AlBi2FeO6 (R3), on the lattice of ScBi2FeO6 by PBEsol → mean nearest-neighbour distance 1.995 angstrom, average nearest-neighbor distance at the 6-coordinate Al site 1.987 angstrom
Na2SbNbO6 (R-3) by PBE → me* 0.49 m₀